DFT results

[GGA-PBEsol] TiAg2Cu3Al4 (Cm): atomic volume = 15.0 A^3/atom
[HSE12s] (100) ZnMg2O3 surface (#129), 9.0 Å thick film: computed minimum direct band gap = 2.780 eV